Simulation summary

HSE06 run on ZnCd3Ca2O6 (space group C2) finished: heat of formation = -1.7 eV/atom
PBEsol run on K3Cs2ClI4 (space group Immm) finished: heat of formation = -1.7 eV/atom